Simulation summary

Formula	System	Method	Remark	ΔG of reaction at 25 °C, 1 bar per gas [eV]	ΔG of reaction at 400 °C, 1 bar per gas [eV]	ΔG of reaction at 900 °C, 1 bar per gas [eV]
Si52N56H16 model of Si-rich a-SiN:H with 13% hydrogen content	reaction Si-Si + NH3 → Si-NH2 + H-Si of one molecule with one Si-Si bond, at one 2.34 Å bond picked as typical, with the attacked Si bonded to 3 N and 1 Si, and the leaving Si to 2 N and 2 Si at angles of 98°, 118° and 121° to the bond	r2SCAN+rVV10	this method missed its lab check on reaction energies; the glass is a bond-switching model; other bonds change too	1.61	2.27	3.11
non-crystalline GeS2	reaction S-S + H2O → S-OH + H-S of one molecule with one S-S bond, at one 2.05 Å bond picked as typical, with the attacked S bonded to 1 S and 1 Ge, and the leaving S to 1 S and 1 Ge at an angle of 101° to the bond	r2SCAN+rVV10	this method missed its lab check on reaction energies; a learned potential made the glass	1.16	1.73	2.44
amorphous Si40O40N18C10H14 cell representing SiOCN with 11 at.% H	reaction Si-N + H2S → Si-SH + H-N of one molecule with one Si-N bond, at one 1.74 Å bond picked as typical, with the attacked Si bonded to 2 O and 2 N, and the leaving N to 3 Si at angles of 107° and 124° to the bond	r2SCAN+rVV10	this method missed its lab check on reaction energies; the glass is a bond-switching model	2.48	3.14	3.99
non-crystalline ZrO2	reaction Zr-O + CH3OH → Zr-OCH3 + H-O of one molecule with one Zr-O bond, at one 2.05 Å bond picked as typical, with the attacked Zr bonded to 6 O, and the leaving O to 3 Zr at angles of 99° and 125° to the bond	r2SCAN+rVV10	this method missed its lab check on reaction energies; a learned potential made the glass; other bonds change too; the search is unsure in glasses with a metal; the molecule splits at another bond first	3.00	3.79	4.81
amorphous Hf2Si2O5N2	reaction Hf-N + HCl → Hf-Cl + H-N of one molecule with one Hf-N bond, at one 2.06 Å bond picked for a low product, with the attacked Hf bonded to 5 O and 1 N, and the leaving N to 1 Si and 2 Hf at angles of 100° and 120° to the bond	r2SCAN+rVV10	this method missed its lab check on reaction energies; a learned potential made the glass; other bonds change too; the search is unsure in glasses with a metal; the molecule falls apart with no barrier; the attacked bond doesn't fully break; counted from a lower form of the glass	-0.86	-0.24	0.57
amorphous Ta3N5	reaction Ta-N + HBr → Ta-Br + H-N of one molecule with one Ta-N bond, at one 1.93 Å bond picked for a low transition state, with the attacked Ta bonded to 6 N, and the leaving N to 2 Ta at an angle of 145° to the bond	r2SCAN+rVV10	this method missed its lab check on reaction energies; a learned potential made the glass; other bonds change too; the search is unsure in glasses with a metal; the molecule falls apart with no barrier; the attacked bond doesn't fully break	0.68	1.32	2.15
non-crystalline Al3O3N	reaction Al-O + NH3 → Al-NH2 + H-O of one molecule with one Al-O bond, at one 1.86 Å bond picked as typical, with the attacked Al bonded to 5 O and 1 N, and the leaving O to 3 Al at angles of 129° and 140° to the bond	r2SCAN+rVV10	this method missed its lab check on reaction energies; a learned potential made the glass; other bonds change too; the search is unsure in glasses with a metal; includes a lasting rearrangement of the glass	3.02	3.73	4.64